Compound  Symmetry  System  Method  Remark  DOS within ~0.2 eV of EF [states/eV per atom]
MgSc2Ga2  #127  (100) surface plane, 10.9 Å thick film  PBEsol  doubtful  0.899